Computed values

At the r2SCAN+rVV10 level, a Sn atom (in Cl3Sn; bonded to 3 Cl, and to 3 O of the surface) of reacted SnCl4 (split into Cl3Sn (on Al and O) and Cl (on Al)) on bare α-Al<sub>2</sub>O<sub>3</sub> (0001) substrate (coverage 0.73 per nm²) (remark: other products may be lower) shows a length of the Sn–Cl bond of 2.45 Å, a bond length between adsorbate Sn and surface O of 2.06 Å and a height relative to the topmost heavy atom of the surface before adsorption of 1.4 Å.